Calculated properties

Compound; Space group; Case; Theory; Result
MoNi2Si3; R3m, rhombohedral; W incorporated on the Mo sublattice, 1 out of 4; BEEF-vdW; N(E) within ~0.4 eV of E_F 0.425 states/eV per atom
ordered Zr0.5Ti0.5Se2; P2/m, monoclinic; Sn incorporated on the Se sublattice (next to 1 Ti and 2 Zr), 1 out of 16; MS-B86bl; N(E) within ~0.4 eV of E_F 0.473 states/eV per atom
ordered Hf0.5Ti0.5Se1.25Te0.75; Pm, monoclinic; -; HSE06+D3(BJ); N(E) within ~0.4 eV of E_F 0.207 states/eV per atom
δ-Al3Ni2; P-3m1; Cu substituting for Ni, 1 in 18; r2SCAN+rVV10; N(E) within ~0.4 eV of E_F 0.245 states/eV per atom
1T-VSe2; P-3m1, trigonal; Al incorporated on the vanadium sublattice, 1 out of 9; HSE06+D3(BJ); "N(E) within ~0.4 eV of E_F 0.280 states/eV per atom; spin polarization near the Fermi level 46.92 %; cell spin magnetic moment 8.17 Bohr magnetons; largest single-site spin moment (m_max) 1.694 Bohr magnetons"
Co2ZrSi2; I4/mmm, tetragonal; Cu incorporated on the Si sublattice, 1 out of 10; r2SCAN; N(E) within ~0.4 eV of E_F 0.521 states/eV per atom
IrPt3Sb8; R-3, rhombohedral; -; r2SCAN+SOC; N(E) within ~0.4 eV of E_F 0.366 states/eV per atom
PdNi2S4; I41/amd, tetragonal; -; TPSS; N(E) within ~0.4 eV of E_F 0.573 states/eV per atom
Ti2MoCr3; P4/mmm; -; rev-vdW-DF2; N(E) within ~0.4 eV of E_F 1.346 states/eV per atom
SrMgPdAg; R3m, rhombohedral; Pt incorporated on the Pd sublattice, 1 out of 8; LDA; N(E) within ~0.4 eV of E_F 0.381 states/eV per atom
Ni2Sn2Sb; P-1, triclinic; Bi incorporated on the Sb sublattice, 1 out of 6; r2SCAN; N(E) within ~0.4 eV of E_F 0.436 states/eV per atom
Hf5Sn4; P63/mcm; Ga substituting for Sn (8-fold site), 1 in 16; HSE06; N(E) within ~0.4 eV of E_F 0.412 states/eV per atom
Heusler HfCo2Ga; -; neutral vacant Ga site, 32 atoms/cell; HSE03; "N(E) within ~0.4 eV of E_F 0.659 states/eV per atom; spin polarization near the Fermi level -40.95 %; cell spin magnetic moment 18.08 Bohr magnetons; largest single-site spin moment (m_max) 1.568 Bohr magnetons"
Pd7In; Fm-3m, cubic; -; r2SCAN+SOC; N(E) within ~0.4 eV of E_F 1.131 states/eV per atom
V2Ta3Nb2C7; R3m, rhombohedral; -; HSE06; N(E) within ~0.4 eV of E_F 0.296 states/eV per atom
Sr6AgIn; C2/m; -; optB88-vdW; N(E) within ~0.4 eV of E_F 0.958 states/eV per atom